DFT results

formula  space group  system  theory  remark  result
clean CoSi2(111) surface with Si–Co–Si trilayer termination  -  F atom (in F5W; bonded to W, and to Si of the surface; one of 2 alike) of reacted WF6 (split into F5W (on Co and Si) and F (on Si)), adsorbed at a surface density of 0.91 × 10¹⁴ per cm²  RPBE ΔSCF on r2SCAN+rVV10 geometries  its lab check passed, but had no case like this; other products may be lower  F 1s core-electron binding energy (CEBE) from EF on a scale anchored to one measured line 685.36 eV
Cl-covered pseudomorphic Si0.75Ge0.25(001)-2×1 with the in-plane lattice of Si, film strain −1.0%  -  reaction SiH4(g) + Cl* → H* + SiH3Cl(g) (exchange with a surface group; the two bonds swap partners) at a surface Si atom, in-plane supercell area 2.36 nm²  transition-state theory on rev-vdW-DF2//r2SCAN+rVV10  not checked against measurements; one random arrangement of the alloy  log10 of the reaction rate per free site in s⁻¹ from the gas at 1 Torr and 400 °C -7.7; log10 of the reaction rate per free site in s⁻¹ from the gas at 1 Torr and 600 °C -5.2; log10 of the reaction rate per free site in s⁻¹ from the gas at 1 Torr and 800 °C -3.6; log10 of the reaction rate per free site in s⁻¹ from the gas at 1 Torr and 1000 °C -2.5
w-aluminum nitride  -  N vacancy (V_{N}), charge 0, spin 1/2, about Cs symmetry, nucleus: Al with 3 N at 1.89 to 1.93 Å, 3.12 Å from the atom with the most spin, mean of 3 alike  r2SCAN on HSE06 geometries  -  ²⁷Al CQ 6.77 MHz; Voronoi spin population of the atom 0.153 electrons
polar-oriented GaN with SiO2 overlayers  -  N atom (bonded to 3 Ga at 1.84 Å; 0.0 Å from the defect's centre; 1.0 Å into the GaN from the interface at the N face (000-1) of GaN) at an N dangling bond (backed by three Ga) (charge -1; 1.0 Å into the GaN from the interface at the N face (000-1) of GaN) in a stack  r2SCAN ΔSCF on HSE06 geometries  atoms' shifts narrowly missed their lab check; one small model of the interface  ΔBE(N 1s) vs. the interior average of defect-free GaN -1.91 eV
the reaction MoO(OH)Cl2* → MoO2Cl2* + H* on Si-terminated Mo3Si(110)  -  -  harmonic transition-state theory on RPBE//rev-vdW-DF2  -  log10 of the forward rate coefficient in s⁻¹ at 200 °C 4.8; log10 of the forward rate coefficient in s⁻¹ at 300 °C 6.3; log10 of the forward rate coefficient in s⁻¹ at 400 °C 7.3; log10(k_rev/s⁻¹) at 300 °C, per site at unit coverages 8.7
dissociation of SiH2N(C(CH3)(NCH3))(CH3)* into Me-amd* and SiH2* on Ru(0001)  -  Me-amd: N,N'-dimethylacetamidinate  optB88-vdW//rev-vdW-DF2  not checked against measurements  energy change of the surface reaction, each species adsorbed on its own -0.16 eV
SiH3I/Ti5Si3(0001) with mixed Si/Ti termination  -  -  detailed balance with unit sticking on RPBE//rev-vdW-DF2  the same calculation in rev-vdW-DF2 missed its lab check on binding energies; its magnetic state may differ from rev-vdW-DF2's; the program warned about an electronic state; an adsorbate has partly split  log10(k_des/s⁻¹) at 200 °C -2.6; log10(k_des/s⁻¹) at 300 °C 0.8; log10(k_des/s⁻¹) at 400 °C 3.1
β-Si3N4(0001) with 6.0 NH2/nm² and 6.0 NH/nm²  -  band of the antisymmetric N-H stretch of weakly hydrogen-bonded NH2 bonded to Si (2 modes per cell) at the reacting site after the step N-H* + Hf(MeCp)2Me(OMe) → N-Hf(MeCp)2(OMe)* + CH4, 1.5 nm² per periodic cell  GGA-PBEsol  the product may have lower forms  average bond length for the stretching mode 1.023 Å
α-titanium  P6_3/mmc  vacancy-mediated Mo diffusion on the Ti sublattice, path: the lowest for long-range travel  GGA-PBEsol  a rival form or path lies close; this method missed its lab check  migration barrier at a hydrostatic volumetric strain of -1.5% 0.367 eV; migration barrier at a hydrostatic volumetric strain of +1.5% 0.401 eV; migration energy at -2% biaxial strain in the (001) plane 0.294 eV; migration energy at +2% biaxial strain in the (001) plane 0.504 eV; minimum hopping barrier among orientations at ε = -1% under uniaxial stress σ ∥ [100] 0.403 eV; minimum hopping barrier among orientations at ε = +1% under uniaxial stress σ ∥ [100] 0.484 eV
bare amorphous InGaZnO4  -  surface In atom (bonded to 4 O, and to N of the adsorbate; 1.1 Å below the adsorbate-free surface's top heavy atom) beside intact adsorbed Sn(NMe2)4, coverage 0.86 per nm²  HSE06 ΔSCF on r2SCAN+rVV10 geometries  its lab check passed, but had no case like this; one small patch, and a learned potential made the glass; its calibration, in a metal, may not carry over  In 3d5/2 XPS peak position on a binding-energy scale zeroed at the adsorbate-free surface's vacuum level and calibrated with one measured line 450.27 eV
first transition state in the aqueous cleavage of the Si-H bond of Si(OSiH3)(SiH3)(OH)-H (a cluster model of silicon with oxygen) by HF  -  3 further explicit waters, etchant at 1 mol/L, associative path; at this point: Si-F forms and 3 H transfers  B3LYP-D4/C-PCM  -  r(Si–H_leaving) 1.481 Å; abs(ν_imag) 541 1/cm; interatomic distance r(Si-F) for the developing bond 1.925 Å; attack angle relative to the bond to the leaving group 84 °
the gas-phase dissociation SnCl3(OiPr) → SnCl3 + OiPr  -  -  B2GP-PLYP-D3(BJ)//ωB97X-D3(BJ)  not checked against measurements  0 K bond dissociation energy 3.22 eV
isolated neutral Ne–Cl atom pair  -  energies in the center-of-mass system, collision at zero impact parameter, lowest state found  scalar-relativistic PBE0  not checked against measurements  r_min(E = 1 eV) 1.970 Å; r_min(E = 3 eV) 1.692 Å; r_min(E = 10 eV) 1.364 Å; r_min(E = 30 eV) 1.050 Å; r_min(E = 100 eV) 0.783 Å; r_min(E = 300 eV) 0.582 Å
coincidence interface of Cu(111) with Ta-terminated trigonal Ta2N(0001)  -  surface cell ratio 13:9, misorientation 13.9°, ε1 = -1.2% and ε2 = -1.2% in Ta2N  r2SCAN+rVV10  the same calculation in r2SCAN missed its lab check; an idealized interface  work of adhesion 4.59 J/m²
baddeleyite-type hafnium oxide  -  Se at the O position (Se_{O}), at the O site with 3 Hf neighbors (average distance 2.08 Å), spin moment 0 μB in the 0 charge state and 1 μB in the -1 charge state  DD-r2SCAN  such values missed their lab check  relaxation energy in charge state 0, from the equilibrium geometry of charge state -1 1.02 eV; Huang-Rhys parameter for charge state 0, from the relaxed geometry of charge state -1 28; 1D effective phonon energy ħΩ, charge 0, 0/-1 CCD 30 meV; 1D effective phonon energy ħΩ, charge -1, 0/-1 CCD 27 meV
amorphous phase of In-Ga-Zn-O with 5:1:6 cation stoichiometry  -  O atom (of a hydroxyl; neighbours Zn at 2.03 Å (which has 4 O), Ga at 2.08 Å (5 O), In at 2.51 Å (5 O); H at 0.978 Å; 0.98 Å from the defect) at interstitial H (charge -1; as a hydroxyl; nearest metals Zn at 2.4 Å, Ga at 2.5 Å, Zn at 2.6 Å, In at 2.8 Å and In at 3.0 Å)  r2SCAN ΔSCF  a learned potential made the glass; it may ionize in a larger cell; metals trap two of the electrons, and in HSE06 such forms are almost never as stable as charge +1; without the cell's charged background, about 0.2 eV higher per unit of positive charge  XPS chemical shift ΔEb of the O 1s level relative to its mean in the defect-free film 1.23 eV
Ta5N6  P6_3/mcm  relaxed using the r2SCAN functional  r2SCAN meta-GGA  -  G/A (ballistic) across (0001) 0.488 ×10¹⁵ S/m²; G/A (ballistic) across (10-10) 0.365 ×10¹⁵ S/m²; G/A (ballistic) across (11-20) 0.363 ×10¹⁵ S/m²; G/A (ballistic) across (10-11) 0.403 ×10¹⁵ S/m²
Rh substituted at the Ni position in non-crystalline Ni50Zr50  -  avg. over sites  RPBE on r2SCAN geometries  not checked against measurements; a learned potential made the glass; only 1 site gave a value; sites were chosen for an easy hop of the host's atom  attractive interaction energy with a neighbouring Ni vacancy (negative if repulsive) -0.09 eV; migration barrier into a neighboring Ni vacancy 0.47 eV
AlCl3 on Si0.5Ge0.5(100)-(2×1):Cl, one Cl on every dimer atom  -  adsorbed without dissociation, 0.82/nm²  r2SCAN+rVV10  one random arrangement of the alloy  shortest bond from adsorbate Al to surface Cl 2.36 Å; maximum adsorption-induced Al–Cl bond length change 0.052 Å
gas-phase EI fragmentation In(SH) + e⁻ → [SH]⁺ + In + 2e⁻  -  -  PBE0-D3(BJ)//ωB97X-D3(BJ)  not checked against measurements  thermochemical reaction threshold ΔE(0 K) 13.55 eV
amorphous SiO2 with 4.1 OH per nm²  -  reaction O-[C3H9Si]* + WF6 → O-WF5* + [C3H9Si]F at a full inhibitor layer of (dimethylamino)trimethylsilane (bound by SiMe3(NMe2) + H* → SiC3H9* + C2H7N; 2.8 per nm²), less one molecule per cell,, 1.45 nm² cell  r2SCAN+rVV10  one patch of a glass that a learned potential made; the slab has a lower form  Bader charge of the reacting O atom at the transition state -1.46 e; Bader charge of the reacting Si atom at the transition state 2.98 e; Bader charge of the reacting W atom at the transition state 3.45 e; Bader charge of the reacting F atom at the transition state -0.74 e
an O vacancy near the interface of amorphous Al2O3 on amorphous InGaZn4O7  -  3.0 Å into the amorphous Al2O3 from interface 2, at a site bonded to 3 Al, Fermi level at the VBM of amorphous InGaZn4O7, against O2 molecules  HSE06 hybrid DFT  one site in one model; not checked against measurements  defect formation energy in charge state +1 3.86 eV; defect formation energy in charge state 0 6.40 eV
amorphous phase of In-Ga-Zn-O with 4:1:1 cation stoichiometry  -  O atom (bonded to 3 In and 1 Zn; 3.45 Å from the defect) at an O vacancy holding two H (charge +2; as one H on metal and a hydroxyl; the missing O was bonded to 2 In, 1 Ga and 1 Zn; nearest metals In at 1.6 Å, Ga at 2.4 Å, In at 2.5 Å, Zn at 2.8 Å and In at 3.7 Å)  LAK on r2SCAN geometries  such values missed their lab check; a learned potential made the glass; the sign means little, as η is near 1  ¹⁷O QCC (C_Q) 1.30 MHz
amorphous In-Ga oxide (In:Ga = 1:1)  -  O atom (bonded to 1 In and 2 Ga at 1.90 to 2.24 Å), defect-free, quenched sample 1  r2SCAN meta-GGA  such values missed their lab check; a learned potential made the glass  ¹⁷O QCC (C_Q) 5.86 MHz; asymmetry parameter η of the electric field gradient tensor 0.20
4H-SiC  P63mc  N on C's site next to a vacancy of Si, in its lowest form at each charge  HSE06 hybrid DFT  not checked against measurements  defect level E(-1/-2) − Ev, hydrostatic strain with ΔV/V₀ = -1.5% 2.351 eV; defect level E(-1/-2) − Ev, hydrostatic strain with ΔV/V₀ = +1.5% 2.307 eV; thermodynamic transition level ε(-1/-2) relative to the valence band maximum under -2% biaxial strain in the (001) plane 2.235 eV; thermodynamic transition level ε(-1/-2) relative to the valence band maximum under +2% biaxial strain in the (001) plane 2.219 eV; CTL (-1/-2) from the valence band edge at -1% strain, [100] uniaxial loading, most favourable orientation 2.259 eV; CTL (-1/-2) from the valence band edge at +1% strain, [100] uniaxial loading, most favourable orientation 2.285 eV
isolated neutral Mn–Zn atom pair  -  for the lowest-energy unrestricted determinant found  scalar-relativistic LDA  unlike r2SCAN's  net number of unpaired spins at a separation of 0.6 Å 1; net number of unpaired spins at a separation of 0.9 Å 1; net number of unpaired spins at a separation of 1.6 Å 3
isolated neutral Cl–Sb atom pair  -  for the lowest-energy unrestricted determinant found  scalar-relativistic r2SCAN  -  expectation value of the S² operator with the atoms 1.2 Å apart 2.01; expectation value of the S² operator with the atoms 1.3 Å apart 2.01; expectation value of the S² operator with the atoms 1.4 Å apart 2.01; expectation value of the S² operator with the atoms 1.5 Å apart 2.01; expectation value of the S² operator with the atoms 1.6 Å apart 2.01; expectation value of the S² operator with the atoms 1.8 Å apart 2.01
reactant complex (RC) for the addition reaction WO2Cl2 + NH3 → WO(NH2)(OH)Cl2 in the gas phase  -  calculated as a singlet  PW6B95-D3(BJ)//ωB97X-D3(BJ)  not checked against measurements  H − H(separated reactants) at 298 K -77.0 kJ mol⁻¹
HfF3 + F⁺ dissociation channel of isolated HfF4⁺  -  -  ωB97M-V//ωB97X-D3(BJ)  not checked against measurements  dissociation energy at 0 K 10.33 eV
a Si dangling bond (backed by three O) near the interface of SiO2 on Si(001) (model 2)  -  2.6 Å into the amorphous SiO2 from interface 1, total charge +1, reaction: Si-H + H on an anion → bare Si + H2  r2SCAN meta-GGA  one path at one site in one model; the reactants have a lower arrangement; the same calculation in HSE06 missed its lab check  forward barrier height 0.95 eV; reaction energy (negative = exothermic) 0.72 eV
the gas-phase dissociative electron attachment e⁻ + GaMe → Ga⁻ + CH3  -  -  CCSD(T)//ωB97X-D3(BJ)  not checked against measurements; an atom's spin-orbit lowering may be too small  thermochemical reaction threshold ΔE(0 K) 2.41 eV
the gas-phase protolysis Rh(MeCp)(chd) + HCl → Rh(chd)Cl + MeCpH  -  MeCpH: 1-methylcyclopentadiene, chd: 1,3-cyclohexadiene  ωB97X-D3(BJ)  -  Rh–C bond distance (reacting bond, first reactant) 2.20 Å; Mayer bond order of the reacting Rh-C bond in the first reactant 1.85; Hirshfeld charge of Rh in the first reactant 0.33 e; r(H-Cl) for the reacting bond of reactant 2 1.28 Å; Mayer bond order (MBO) of the reactive H–Cl bond in the second reactant 0.99